Computed values

AlCoRuTa (Pmmm) | BEEF-vdW | orbital contribution to the magnetic moment of the most magnetic element 0.056 Bohr magnetons
D03 Fe3Ge, +1.5% uniaxial strain along [111], other dimensions held | DFT (PBEsol) | orbital contribution to the magnetic moment of the most magnetic element 0.032 Bohr magnetons | strain energy 3.143 meV/atom | uniaxial stress σ (positive in tension) 5.763 GPa
L12 Co3Pt, -2.4% biaxial strain in the (110) plane, other dimensions held | DFT (PBEsol) | orbital contribution to the magnetic moment of the most magnetic element 0.064 Bohr magnetons | strain energy 26.64 meV/atom | average in-plane stress (σ_xx + σ_yy)/2 (tensile > 0) -15.40 GPa
Mn2CoGe (P4/mmm), +3% biaxial strain in the (001) plane | BEEF-vdW | orbital contribution to the magnetic moment of the most magnetic element 0.022 Bohr magnetons | strain energy 9.952 meV/atom | average in-plane stress (σ_xx + σ_yy)/2 (tensile > 0) 3.599 GPa